First-principles data

trigonal BaNbP2O8 (P-3m1, trigonal); r²SCAN; density of states within about 0.4 eV of the Fermi energy 0.394 states/eV per atom
tetragonal Pd2CuAl4 (P4/mmm, tetragonal); HSE06; density of states within about 0.4 eV of the Fermi energy 0.257 states/eV per atom
hexagonal YV6Sn6 (P6/mmm, hexagonal), bismuth dopant on a tin site (6-fold site), 1 out of 18; r2SCAN+SOC; density of states within about 0.4 eV of the Fermi energy 0.569 states/eV per atom
trilayer nickelate La438, selenium dopant on a nickel site (site 2 of 2), 1 out of 6; v2-sregTM; density of states within about 0.4 eV of the Fermi energy 0.088 states/eV per atom; net spin magnetisation per cell 4.006 Bohr magnetons; largest local magnetic moment (spin contribution) 0.816 Bohr magnetons